Computed values

Q: What does vdW-DF-cx give for TaNbO₅ [Pm, #6] (+1.5% uniaxial strain parallel to [001]) (remark: doubtful)?
A: The hole eff. mass (directional harmonic avg.) is 2.034 m0.

Q: What does DFT (LDA) give for Li2TaNbO6 [R3]?
A: The calculated energy band gap is 3.45 eV.